Simulation summary

formula	space group	method	density of states within about 0.2 eV of the Fermi level [states/eV per atom]
Zr2PtPdGa2	P-6m2, No. 187	optPBE-vdW	0.616